First-principles data

DFT-r2SCAN predicts that IrSe$_2$ (space group C2/m, no. 12) has a mean Bader basin volume (Ir) of 17.7 Å³ and a mean Bader basin volume (Se) of 20.4 Å³. r2SCAN+U predicts that Mn$_5$MgO$_9$F (space group P1, no. 1) has a mean Bader basin volume (Mg) of 4.8 Å³, a mean Bader basin volume (Mn) of 7.7 Å³, a mean Bader basin volume (O) of 14.1 Å³ and a mean Bader basin volume (F) of 14.8 Å³. r2SCAN+rVV10 gives NpBaRb$_2$Te$_4$ (space group P2/m, no. 10) a mean Bader basin volume (Rb) of 31.1 Å³, a mean Bader basin volume (Ba) of 29.0 Å³, a mean Bader basin volume (Np) of 23.4 Å³ and a mean Bader basin volume (Te) of 54.1 Å³. DFT-r2SCAN gives Rh$_8$La$_2$As (space group Amm2, no. 38) a mean Bader basin volume (La) of 20.0 Å³, a mean Bader basin volume (Rh) of 17.4 Å³ and a mean Bader basin volume (As) of 16.3 Å³. DFT-r2SCAN predicts that V$_3$Nb$_{13}$ (space group Amm2, no. 38) has a mean Bader basin volume (Nb) of 18.1 Å³ and a mean Bader basin volume (V) of 14.4 Å³. DFT-r2SCAN predicts that SnMgSi$_2$O$_6$ (space group C2/c, no. 15) has a mean Bader basin volume (Mg) of 5.4 Å³, a mean Bader basin volume (Sn) of 21.5 Å³, a mean Bader basin volume (Si) of 2.8 Å³ and a mean Bader basin volume (O) of 16.6 Å³. DFT-r2SCAN gives BaAg3In2 (space group Cmcm) a mean Bader basin volume (Ba) of 30.2 Å³, a mean Bader basin volume (Ag) of 25.1 Å³ and a mean Bader basin volume (In) of 24.0 Å³. DFT-r2SCAN predicts that AlZn$_4$Sr$_2$Si$_3$ (space group P-4m2, no. 115) has a mean Bader basin volume (Sr) of 18.2 Å³, a mean Bader basin volume (Zn) of 17.6 Å³, a mean Bader basin volume (Al) of 15.3 Å³ and a mean Bader basin volume (Si) of 23.3 Å³.